Computed values

GeCSi6 (#8) was studied in PET-OMat-S (machine-learned potential), where its energy of formation equals 0.16 eV/atom.

Within r²SCAN+D3(BJ), a neutral Cl-on-I antisite defect in Cd2I3Cl (#166) (24-atom cell) is found to have a mean outward shift of the defect site's first shell of neighbours of -0.045 Å and a largest shift of a host atom of 0.128 Å.

A neutral Ga vacancy in wurtzite gallium nitride (#186) (36-atom cell) was studied in PBE, where its net spin moment of the cell equals 3 μB and its largest spin moment on one atom equals 0.233 μB.

Within PBE, a (111) film of PtNi3 (about 8 Å thick, with Mn for the outermost Pt) is found to have a density of states within about 0.2 eV of the Fermi level of 1.292 states/eV per atom, a spin polarisation near the Fermi level of -67.43 % and a largest spin moment on one atom of 3.781 μB.